At the GGA-PBEsol level, pyrite-type ZnS₂ shows a Poisson's ratio (Hill) of 0.285, a longitudinal sound velocity vl (polycrystalline) of 5.876 km s⁻¹, a transverse acoustic velocity vT in polycrystalline form of 3.224 km s⁻¹ and a θD from elastic constants of 416.8 K.
At the GGA-PBEsol level, SnOS (space group P213) shows a Poisson's ratio (Hill) of 0.417, a longitudinal sound velocity vl (polycrystalline) of 4.535 km s⁻¹, a transverse acoustic velocity vT in polycrystalline form of 1.710 km s⁻¹ and a θD from elastic constants of 227.1 K.
At the DFT-LDA level, FeSi-type RuSi shows a Poisson's ratio (Hill) of 0.290, a longitudinal sound velocity vl (polycrystalline) of 6.819 km s⁻¹, a transverse acoustic velocity vT in polycrystalline form of 3.711 km s⁻¹ and a θD from elastic constants of 527.3 K.
According to GGA-PBE, cubic LuIn₃ (space group Pm3̄m) has a Poisson's ratio (Hill) of 0.312, a longitudinal sound velocity vl (polycrystalline) of 3.092 km s⁻¹, a transverse acoustic velocity vT in polycrystalline form of 1.615 km s⁻¹ and a θD from elastic constants of 185.0 K. Measurements on it find a Debye temperature of 151 K (AuCu3 type, single crystal, Bloch-Grüneisen fit to resistivity).